Compound & Symmetry & Theory & Specific surface energy [J/m^2] \\
\hline
PbHf$_3$Si$_4$O$_{16}$ (110) & P$\bar{4}$m2 & r2SCAN+rVV10 & 1.59 \\
CsSc$_2$ZrAsTe$_3$ (01$\bar{1}$5) & R3m & r²SCAN & 0.44 \\